Within r2SCAN, Nb₇B₄C₄ (space group Immm, No. 71) is found to have a theoretical density of 7.51 g/cm³, a formation energy with respect to competing phases of -21 meV per atom, a cohesive energy of 7.44 eV/atom and a Fermi-level density of states of 0.19 per eV per atom. Within r2SCAN+rVV10, CsTiF₄ (cesium titanium fluoride) (space group P4/mmm, No. 123) is found to have a theoretical density of 4.11 g/cm³, a formation energy with respect to competing phases of 13 meV per atom and a cohesive energy of 5.10 eV/atom. Li2FeO3 (space group Cc) was studied in r2SCAN+U, where its theoretical density equals 3.90 g/cm³ and its formation energy with respect to competing phases equals 3 meV per atom. Within r2SCAN, Na₂Fe₃O₆ (sodium iron oxide) (space group P1̄, No. 2) is found to have a theoretical density of 4.12 g/cm³, a formation energy with respect to competing phases of 56 meV per atom and a cohesive energy of 4.67 eV/atom. Within r2SCAN, Cd₂Fe₃O₈ (cadmium iron oxide) (space group C2, No. 5) is found to have a theoretical density of 5.82 g/cm³, a formation energy with respect to competing phases of 8 meV per atom and a cohesive energy of 4.36 eV/atom. Na3MnSe4 (space group I-43m) was studied in r2SCAN, where its theoretical density equals 3.76 g/cm³ and its cohesive energy equals 2.94 eV/atom. Within r2SCAN+U, Mg₂VF₆ (magnesium vanadium fluoride) (space group P4₂/mnm, No. 136) is found to have a theoretical density of 3.46 g/cm³ and a formation energy with respect to competing phases of 4 meV per atom. Within r2SCAN+U, Cs2AgNiF6 (space group I4/mmm) is found to have a theoretical density of 5.54 g/cm³ and a formation energy with respect to competing phases of 15 meV per atom. Within r2SCAN, CrSbO4 (space group I41md) is found to have a theoretical density of 6.09 g/cm³, a formation energy with respect to competing phases of -113 meV per atom and a cohesive energy of 4.85 eV/atom. Within r2SCAN, CuNi(TeO₃)₂ (space group P2₁/m, No. 11) is found to have a theoretical density of 6.60 g/cm³ and a cohesive energy of 4.01 eV/atom. CON₂S₂ (space group C2/c, No. 15) was studied in r2SCAN+D4, where its theoretical density equals 2.00 g/cm³ and its formation energy with respect to competing phases equals 379 meV per atom. Within vdW-DF-cx, NbSeCl (space group R3m, No. 160) is found to have a theoretical density of 5.58 g/cm³. Within r2SCAN, BaCuFeSe3 (space group Ama2) is found to have a theoretical density of 5.45 g/cm³, a formation energy with respect to competing phases of 5 meV per atom and a cohesive energy of 4.06 eV/atom. Within PBE, the Li-La-Al compound LiLaAl₃ (space group I4̄m2, No. 119) is found to have a theoretical density of 3.50 g/cm³, a formation energy with respect to competing phases of 29 meV per atom, a cohesive energy of 3.58 eV/atom and a Fermi-level density of states of 0.36 per eV per atom. Within r2SCAN, VPSe₃ (space group Cmc2₁, No. 36) is found to have a theoretical density of 4.48 g/cm³, a formation energy with respect to competing phases of -54 meV per atom and a cohesive energy of 3.74 eV/atom. MnVO₃ (manganese vanadium oxide) (space group R3̄, No. 148) was studied in r2SCAN+rVV10, where its theoretical density equals 4.97 g/cm³, its formation energy with respect to competing phases equals -2 meV per atom and its cohesive energy equals 5.83 eV/atom. Within r2SCAN, LuThFe₄P₄ (lutetium thorium iron phosphide) (space group P4/mmm, No. 123) is found to have a theoretical density of 8.84 g/cm³, a formation energy with respect to competing phases of 48 meV per atom, a cohesive energy of 5.11 eV/atom and a Fermi-level density of states of 0.40 per eV per atom. Within r2SCAN, Ga(NH₃)H₃ (space group Pmn2₁, No. 31) is found to have a theoretical density of 1.65 g/cm³, a formation energy with respect to competing phases of 7 meV per atom and a cohesive energy of 2.87 eV/atom. NaCaPd6Ge (space group R3m) was studied in r2SCAN, where its theoretical density equals 8.09 g/cm³, its formation energy with respect to competing phases equals 44 meV per atom, its cohesive energy equals 3.98 eV/atom and its Fermi-level density of states equals 0.31 per eV per atom. Co₃Mn₄O₈ (cobalt manganese oxide) (space group R3̄m, No. 166) was studied in r2SCAN+U, where its theoretical density equals 5.43 g/cm³ and its formation energy with respect to competing phases equals 35 meV per atom. Within r2SCAN, K₄PbO₃ (potassium lead oxide) (space group P1̄, No. 2) is found to have a theoretical density of 3.74 g/cm³, a formation energy with respect to competing phases of 20 meV per atom and a cohesive energy of 3.19 eV/atom. MoRhB (molybdenum rhodium boride) (space group Pnma, No. 62) was studied in r2SCAN, where its theoretical density equals 9.99 g/cm³, its formation energy with respect to competing phases equals 89 meV per atom, its cohesive energy equals 6.09 eV/atom and its Fermi-level density of states equals 0.41 per eV per atom. Within r2SCAN+rVV10, ZrMn₂N (zirconium manganese nitride) (space group P4/nmm, No. 129) is found to have a theoretical density of 6.77 g/cm³, a formation energy with respect to competing phases of 54 meV per atom, a cohesive energy of 5.38 eV/atom and a Fermi-level density of states of 0.55 per eV per atom. L12 TiIr₃ was studied in r2SCAN, where its theoretical density equals 18.16 g/cm³, its cohesive energy equals 7.30 eV/atom and its Fermi-level density of states equals 0.669 per eV per atom. Within r2SCAN, Co₃ZnC (cobalt zinc carbide) (space group Pm3̄m, No. 221) is found to have a theoretical density of 8.17 g/cm³ and a Fermi-level density of states of 0.429 per eV per atom. Within PBEsol, Cs₂LiAlF₆ (cesium lithium aluminum fluoride) (space group R3̄m, No. 166) is found to have a theoretical density of 4.52 g/cm³. Within r2SCAN+rVV10, TiRuP (titanium ruthenium phosphide) (space group P6̄2m, No. 189) is found to have a theoretical density of 7.34 g/cm³, a formation energy with respect to competing phases of 12 meV per atom, a cohesive energy of 6.16 eV/atom and a Fermi-level density of states of 0.90 per eV per atom. Within PBE, ordered Mg₀.₅Zn₀.₅O (space group Pna2₁, No. 33) is found to have a theoretical density of 4.12 g/cm³, a formation energy with respect to competing phases of 26 meV per atom and a cohesive energy of 4.24 eV/atom. Within r2SCAN, Mn3Ni6Zn4Sb7 (space group R3) is found to have a theoretical density of 7.64 g/cm³, a formation energy with respect to competing phases of 35 meV per atom, a cohesive energy of 3.32 eV/atom and a Fermi-level density of states of 0.36 per eV per atom. FeCl₂ (iron chloride) (space group P2₁/c, No. 14) was studied in r2SCAN+rVV10, where its theoretical density equals 3.33 g/cm³ and its cohesive energy equals 3.67 eV/atom. In the lab, FeCl2 (CdCl2 type, R-3m) shows a density of 3.16 g/cm³ (artificial material). In the lab, FeCl2 (R-3m) shows a cohesive energy of 3.47 eV per atom (heats of formation). Within r2SCAN, NbCoSi (niobium cobalt silicide) (space group Pnma, No. 62) is found to have a theoretical density of 7.55 g/cm³, a formation energy with respect to competing phases of -101 meV per atom, a cohesive energy of 5.97 eV/atom and a Fermi-level density of states of 0.25 per eV per atom. Hg₂TaBr₆ (mercury tantalum bromide) (space group P1̄, No. 2) was studied in r2SCAN+rVV10, where its theoretical density equals 6.55 g/cm³, its formation energy with respect to competing phases equals 5 meV per atom and its cohesive energy equals 2.88 eV/atom.